1. an O vacancy with added 2 H near the interface of amorphous Al2O3 on amorphous SiO2, 2.6 Å into the amorphous Al2O3 from interface 1: TASK (remark: one site in one model; the passivant doesn't stay bonded at the defect; includes a wider rearrangement of the stack; an unsure charge correction; the same calculation in HSE06 missed its lab check) E(+4/+2) − E_V, with E_V of amorphous Al2O3 0.75 eV